Simulation summary

otherwise bare NiSi(010) slab (Pnma, with b the smallest lattice parameter) carrying 7.1 Cl adatoms per nm², cell area 1.13 nm² by r2SCAN+rVV10 (remark: a rebuilt layer, which a real surface needn't reach; from a provisional projection; the starting surface has a lower form) -> pre-modification mean ICOHP of intact back-bonds to Ni and Si at surface Si sites that receive 1 added Cl -2.13 eV, ICOHP_avg of unbroken back bonds to Ni and Si (modified surface, surface Si bonded to 1 added Cl) -2.19 eV